According to vdW-DF2, LaRu2B2 (Fddd) (remark: doubtful: it includes the strain energy of another functional's geometry) has a formation enthalpy of -0.49 eV per atom.
According to r²SCAN, triclinic TlIn₃ZrTe₄ (P1̄, No. 2) (remark: doubtful: the gap is so narrow that the bands may be inverted) has an electron effective mass of 0.47 m0.
According to r²SCAN, F substituting for O (site 2 of 3) in Ca3MgO4 (Pmmm) (1 in 16) has a cell parameter a of 3.271 Å, a lattice parameter b of 4.728 Å, a lattice constant c of 6.616 Å, an average bond length at the dopant site (6 nearest neighbors) of 2.422 Å and a volumetric strain based on volume per atom of 0.331 %.
According to MEAM (force field), the (111) surface of Ni (Fm-3m) (6.0 Å film) has a surface formation energy of 1.63 J m⁻². In the lab, Ni (Fm-3m) shows a mean surface energy of 2.3 J/m².
According to r²SCAN, the (101) surface of NbV4Mn5 (P4/mmm) (11.3 Å film) has an average nearest-neighbor distance of 2.383 Å, a slab thickness between the outermost nuclei of 10.45 Å and a smallest interatomic separation of 2.216 Å.
According to PET-OMat-S (machine-learned potential), P replacing S (next to 1 Cr and 2 Sb) in triclinic Sb₂CrS₆ (P1̄, No. 2) (1 of 24 replaced) (remark: doubtful: it includes the strain energy of another functional's geometry) has a substitutional energy of 1.26 eV.
At the rev-vdW-DF2 level, a neutral C interstitial in HfTa2C2 (Immm) (35-atom cell) shows a density of states within about 0.4 eV of the Fermi energy of 0.328 states/eV per atom.
According to HISS, the (101) surface of HfTa4Si3 (I4/mcm) (9.0 Å film) (remark: doubtful: it includes the strain energy of another functional's geometry) has a surface formation energy of 2.11 J m⁻².
At the GGA-PBEsol level, the (110) face of tetragonal MgNbCo₂ (P4/mmm, No. 123) (4.3 Å thin film) shows a work function Φ of 4.14 eV.
According to SevenNet-l3i5+D3(BJ) (machine-learned potential), La2LuScO6 (P3m1) (remark: without LO-TO splitting) has a highest phonon wavenumber at q = 0 (without LO–TO splitting) of 602 cm^-1.
At the MS1 level, the (001) face of monoclinic Ag₂TeO₃ (P2₁/c, No. 14) (7.2 Å thin film) shows a calculated direct band gap of 2.145 eV.
According to vdW-DF-cx, a sheet of PbCdI4 (C2/m) (1 layer) has an E_vac − E_VBM of 6.15 eV.
At the HSE06 level, Ta replacing Ti (10-fold site) in rhombohedral Ti₂PtNiSi₂ (R3m, No. 160) (1 of 8 replaced) (remark: doubtful: it includes the strain energy of another functional's geometry) shows a substitutional energy of 1.37 eV.
At the r2SCAN+SOC level, Ta replacing W (next to 4 Ti and 10 W) in trigonal Ti₂W₇ (P3̄m1, No. 164) (1 of 28 replaced) (remark: doubtful: it includes the strain energy of another functional's geometry) shows a substitutional energy of 0.11 eV.
According to LDA, Zn replacing Ga (site 1 of 6) in monoclinic ordered GaTe₀.₅S₀.₅ (Cm, No. 8) (1 of 18 replaced) (remark: doubtful: it includes the strain energy of another functional's geometry) has a substitutional energy of 0.56 eV.
According to GGA-PBEsol, Li replacing Pd (10-fold site) in hexagonal HfPdGa (P6̄2c, No. 190) (1 of 12 replaced) has a density of states within about 0.4 eV of the Fermi energy of 0.440 states/eV per atom.
According to HSE06, triclinic Ga₃AlAs₂Sb₂ (P1, No. 1) has a calculated HOMO-LUMO gap of 0.109 eV.
At the GGA-PBEsol level, the (112̄0) face of rhombohedral Ba₂Pd₆GaAl (R3̄, No. 148) (6.6 Å thin film) shows a surface formation energy of 1.13 J m⁻².
At the HSE06 level, LiAuS2 (C2/m) shows a lattice parameter b of 3.506 Å, a lattice constant c of 6.601 Å, a theoretical density of 5.738 g/cm^3, an average nearest-neighbor distance of 2.397 Å and an angle between the a and c axes of the conventional cell of 118.6 °.
At the r²SCAN level, Au substituting for Ag (site 4 of 5) in Ag5CuAl4 (Pm) (1 in 20) shows a substitutional energy of -0.51 eV.
At the r²SCAN level, the (101) face of tetragonal Hf₅NbFe₄ (P4/mmm, No. 123) (9.2 Å thin film) shows a calculated E_g of 0.00 eV.
At the GGA-PBEsol level, Pb replacing Bi (site 2 of 2) in triclinic BaBiO₃ (P1̄, No. 2) (1 of 6 replaced) shows a substitutional energy of 0.63 eV.
At the HSE06 level, the (112̄0) face of trigonal Hf₂PdNi₃Al₂ (P3m1, No. 156) (6.1 Å thin film) shows a work function Φ of 4.36 eV.
According to HSE06, monoclinic V₇PbAl₄C₄ (Cm, No. 8) (two solute atoms far from each other) has a density of states within about 0.4 eV of the Fermi energy of 0.405 states/eV per atom.
According to PET-OMat-S (machine-learned potential), Cu replacing Zn (site 1 of 2) in trigonal CdZn₂Se₃ (P3m1, No. 156) (1 of 8 replaced) has a substitutional energy of 1.35 eV.
At the r2SCAN+SOC level, the (001) face of tetragonal WIr₈ (I4/mmm, No. 139) (7.7 Å thin film) shows a calculated E_g of 0.00 eV.
At the HSE06 level, a neutral H interstitial in YCuS2 (P21/c) (32-atom cell, from the pure elements) (remark: doubtful: it includes the strain energy of another functional's geometry) shows an E_f of 1.56 eV.
According to r2SCAN+D4, monoclinic CuZnGaS₃ (Cm, No. 8) has a formation enthalpy of -0.84 eV per atom.
At the r²SCAN level, Cu8Ge (I4/mmm) shows a mean atomic volume of 11.8 Å³ per atom.
According to HISS, the (100) surface of Au3In4Sb2 (Immm) (9.3 Å film) (remark: doubtful: it includes the strain energy of another functional's geometry) has a surface formation energy of 0.50 J m⁻².
According to BLYP+D3, Sn substituting for Sb (site 1 of 3) in In5GaP3Sb3 (P3m1) (1 in 9) (remark: doubtful: it includes the strain energy of another functional's geometry) has a substitutional energy of 0.65 eV.
At the r2SCAN+D3(BJ)-ATM level, monoclinic Ca₂Pd₆Ga (C2/m, No. 12) shows a density of states within about 0.2 eV of the Fermi energy of 0.323 states/eV per atom.